Calculated properties

MgSc2Hf (space group R-3m) | DFT-PBEsol | bulk elastic modulus: 59 GPa